Calculated properties

TaPt₅ (C2/m), (001) plane strained biaxially by -1.5% by EAM (force field) -> lowest optical phonon frequency at Γ (imaginary shown as negative) 71.83 cm^-1
ZrMnCoGe (F4̄3m), (001) biaxial strain, ε∥ = +3%, ε⊥ = 0 by HSE06 hybrid DFT -> lowest optical phonon frequency at Γ (imaginary shown as negative) 168.8 cm^-1
Li₄SrBi₂ (R3̄m) by GGA-PBEsol -> lowest optical phonon frequency at Γ (imaginary shown as negative) 46.41 cm^-1
ordered Sc₀.₆₂₅Ga₀.₃₇₅N (Pmmm) by PET-OMAD-S (machine-learned potential) -> lowest optical phonon frequency at Γ (imaginary shown as negative) 88.50 cm^-1
MgSnP2O8 (C2/m), -1.5% biaxial strain in the (100) plane by r2SCAN meta-GGA -> lowest optical phonon frequency at Γ (imaginary shown as negative) 163.1 cm^-1, ε∞ (isotropic average) 2.894, n∞ (orientational average) 1.701
LaCdAsO (P4/nmm) by SevenNet-0 (machine-learned potential) -> lowest optical phonon frequency at Γ (imaginary shown as negative) 34.89 cm^-1
Nb₂Co (I4/mcm), (110) biaxial strain, ε∥ = +3%, ε⊥ = 0 by PET-OMAD-S (machine-learned potential) -> lowest optical phonon frequency at Γ (imaginary shown as negative) 94.58 cm^-1
ordered SrSe₀.₈Te₀.₂ (Immm), uniaxial strain ∥ [001]: +3.6% by r2SCAN meta-GGA -> lowest optical phonon frequency at Γ (imaginary shown as negative) 59.15 cm^-1, ε∞ (isotropic average) 4.811, n∞ (orientational average) 2.193
Ti₂Sn (I4/mmm), under +1.2% shear between [001] and [100] by r2SCAN meta-GGA -> lowest optical phonon frequency at Γ (imaginary shown as negative) 191.2 cm^-1
chalcopyrite magnesium germanium phosphide, under +2.25% shear between [100] and [001] by r2SCAN meta-GGA -> lowest optical phonon frequency at Γ (imaginary shown as negative) 114.8 cm^-1
ZnPd₂Cu (Fm3̄m), (110) plane strained biaxially by +1.6% by GGA-PBEsol -> lowest optical phonon frequency at Γ (imaginary shown as negative) 149.5 cm^-1
hexagonal lithium peroxide (P6₃/mmc), under +3% shear between [0001] and [112̄0] by r2SCAN meta-GGA -> lowest optical phonon frequency at Γ (imaginary shown as negative) 134.6 cm^-1, ε∞ (isotropic average) 2.879, n∞ (orientational average) 1.697